DFT results

We ran PBEsol + Landauer transport on H at the Σ5 (210)[001] symmetric tilt grain boundary in fcc Ir (interstitial solute, 1.21×10¹⁴ atoms/cm²) (remark: the same calculation in r2SCAN missed its lab check on pure metals' clean boundaries) and found that its specific resistance added to the clean boundary's is -0.008 fΩ m², its specific resistance is 0.442 fΩ m², its mean electron reflection probability is 47.8 % and its Landauer conductance per area is 1.080 ×10¹⁵ S/m².
When interstitial hydrogen neighboring a substitutional selenium impurity (H_i–Se_Si) in Si (charge 0, C3v symmetry, local vibrational mode: the 2nd highest of 2, a bend or wag of H across its bond to Si, 2-fold degenerate) is calculated with r²SCAN (remark: a nearby empty level may soften the modes too much), the isotope shift of the harmonic wavenumber (D in place of the defect's H) is -228.1 cm-1 and the harmonic H/D wavenumber ratio (D in place of the defect's H) is 1.398.
We ran r²SCAN on lanthanum on zirconium's site in a stack of monoclinic ZrO2(010) sandwiched between TiN(001) electrodes (in the m-ZrO2 dielectric, 10.7 Å from the terminating plane of the electrode at interface 2, first shell of 7 O, density per area 9.2×10¹³ cm⁻²) (remark: one site in one model; includes a wider rearrangement of the stack; not checked against measurements) and found that its formation energy at the electrode's Fermi level (against double hcp La and hcp Zr) is 0.33 eV.
When an O atom (neighbours Ga at 1.87 Å (which has 4 O), In at 2.17 Å (5 O), In at 2.21 Å (6 O); 2.96 Å from the defect) at an O vacancy (charge 0; the missing O was bonded to 1 In, 1 Ga and 2 Zn; nearest metals Ga at 1.7 Å, Zn at 1.8 Å, Zn at 1.9 Å, In at 2.6 Å and Ga at 3.3 Å) in a-InGaZnO (In:Ga:Zn = 3:1:2) (spectrum broadened by 1 eV, photon energies calibrated using the experimental ZnO peak) is calculated with LAK with a full core hole on r²SCAN geometries (remark: not checked against measurements; a learned potential made the glass), the peak cross-section of the O K-edge absorption (1st of 2 peaks) is 0.88 Mb and the peak cross-section of the O K-edge absorption (2nd of 2 peaks) is 0.87 Mb.
We ran r²SCAN + T-matrix and Boltzmann transport on interstitial N in zinc-blende BP in F-43m (charge +1, no free-carrier scattering, 1e20 defects/cm³) (remark: this method missed its lab check on dopants that give free carriers) and found that its reduction of the lattice thermal conductivity at 300 K is 60 % and its added thermal resistivity at 300 K is 3.2 m K/kW.
We ran PBEsol on r²SCAN+rVV10 geometries on La_Hf at the 180° domain wall on (110) in polar orthorhombic Hf0.5Zr0.5O2 (space group Pca2_1) (with the tetragonal pattern reversed and the polar layers in register, cations ordered in planes that alternate along c, charge -1, defect at (0, 0, 0) of the non-polar parent's cell, one defect per 74 Å² of wall, wall moving with oxygen crossing the cation plane) (remark: not checked against measurements; depends on the cell's width) and found that its barrier for the same area of wall without the defect is 0.256 eV.
When a surface N atom (bonded to 3 H and Al; donating an H bond to F, donating an H bond to N; 0.1 Å above the adsorbate-free surface's top heavy atom) beside reacted HF (split into F (with no bond to the surface) and H (on N)) on AlN(10-10) with coadsorbed NH2 and H, one on each first-layer Al and N atom, respectively (adsorbed at an areal density of 1.08/nm²) is calculated with PBEsol ΔSCF on r²SCAN+rVV10 geometries (remark: its lab check passed, but had no case like this; other products may be lower), the core-level N 1s binding energy (from the vacuum level of the adsorbate-free surface, calibrated to one measured line) is 403.72 eV and the core-level N 1s binding-energy shift (relative to the substrate's own line) is 2.77 eV.
When a Zn atom (bonded to 4 O; to 5 O without the defect; 2.76 Å from the defect) at interstitial H (charge +1; as a hydroxyl; nearest metals In at 2.6 Å, In at 2.6 Å, Zn at 2.7 Å, Zn at 2.8 Å and Zn at 3.0 Å) in amorphous oxide of In and Zn in the atomic ratio 2:1 is calculated with r²SCAN (remark: not checked against measurements; a learned potential made the glass; includes a lasting rearrangement of the glass; without the cell's charged background, about 0.2 eV higher per unit of positive charge; with the core hole its sign may differ), the initial-state Zn 1s binding-energy shift (relative to its element's mean in the defect-free film) is -0.13 eV and the initial-state Zn 1s binding-energy shift (relative to the same atom without the defect) is 0.06 eV.